Calculated properties

MoB<sub>6</sub>O<sub>12</sub> [No. 148]
functional: r2SCAN meta-GGA
total magnetic moment per atom: 0.0 μB per atom

Sc<sub>5</sub>Hf<sub>2</sub>Ta<sub>3</sub>Os<sub>10</sub> [No. 139], (103) slab
functional: r2SCAN meta-GGA
γ<sub>surf</sub>: 3.1 J m⁻²

Ni<sub>2</sub>Rh<sub>3</sub>Pt<sub>3</sub> [No. 229]
functional: r2SCAN meta-GGA
total magnetic moment per atom: 0.5 μB per atom

K<sub>3</sub>Pd<sub>8</sub>Hg [No. 8]
functional: r2SCAN meta-GGA
shear elastic modulus: 32 GPa
Young's modulus (Y): 85 GPa